Computed values

| crystal | space group | method | volume [Å³ per atom] |
|---|---|---|---|
| monoclinic Mg2Cd2CaZnS6 | Cm | r2SCAN meta-GGA | 24.3 |
| trigonal Sb4GaAlAs6 | P3m1 | DFT (PBEsol) | 29.3 |